First-principles data

When C replacing S (C_S) in zinc blende ZnS is calculated with G0W0@r²SCAN + r²SCAN relaxation energies (remark: a charge may not be stable; an unsure finite-size correction; the host's gap may be too narrow; not converged with the cell's size; not checked against measurements), the (4+/3+) transition level above the valence band is 0.33 eV.
When Ni in an interstitial position (Ni_i) in cristobalite-like germanium(IV) selenide (I-42d) is calculated with DFT-HSE06 (remark: a lower state may be missing; less sure for a partly filled d or f shell; a charge may not be stable; the host's gap may be too narrow; this method missed its lab check), the (2+/+) double donor level above the valence band is 0.22 eV and the (2+/+) double donor level below the conduction band is 2.22 eV.
We ran HSEsol on In on Hf's site next to Nb on Hf's site in monoclinic HfO2 (P21/c) (in its lowest form at each charge) (remark: its two charges lie on unlike sites or axes; not checked against measurements) and found that its acceptor ionization energy (0/-) is 4.10 eV, its pressure coefficient of the (0/-1) transition level relative to the valence band maximum is 26 meV/GPa and its pressure dependence of the (0/-1) level depth below EC, d(EC − ET)/dP is -15 meV/GPa.
We ran DFT-r2SCAN on a C interstitial (C_i) in zinc blende carborundum (net spin moment: 1 μB for charge +1, 2 μB for charge 0) (remark: the spin is unsure; this method missed its lab check) and found that its (+/0) donor level above the valence band is 1.31 eV and its donor ionization energy (+/0) is 0.41 eV.
We ran r²SCAN+rVV10 on OH on Se's site in free-standing monolayer SnSe (puckered) (remark: an unsure charge correction; such values missed their lab check) and found that its (-/2-) double acceptor level above the valence band is 1.90 eV, its (-/2-) double acceptor level below the conduction band is -0.51 eV and its (-1/-2) transition level referenced to vacuum is -2.76 eV.
When a vacancy–Te defect pair (V_Ga–Te_P) in zinc blende gallium monophosphide (F-43m) (lowest-energy configuration for each charge state) is calculated with DFT-HSE06 (remark: the spin is unsure; not checked against measurements), the acceptor ionization energy (0/-) is 0.56 eV, the pressure coefficient of the (0/-1) transition level relative to the valence band maximum is -19 meV/GPa and the pressure dependence of the (0/-1) level depth below EC, d(EC − ET)/dP is -1 meV/GPa.
We ran DFT-HSE06 on Au in an interstitial position (Au_i) in alpha-germanium(II) telluride (remark: a lower state may be missing; spin-orbit coupling matters here, and is left out; less sure for a partly filled d or f shell; this method missed its lab check) and found that its (+/-) transition level above the valence band is 0.46 eV and its (+/-) transition level below the conduction band is 0.26 eV.
When a Li–S defect pair (Li_i–S_O) in alpha-quartz silicon(IV) oxide (net spin moment: 1 μB for charge 0, 0 μB for charge -1) is calculated with DFT-r2SCAN (remark: one charge is never the lowest (negative U); this method missed its lab check), the acceptor ionization energy (0/-) is 4.66 eV and the (0/-) acceptor level below the conduction band is 1.95 eV.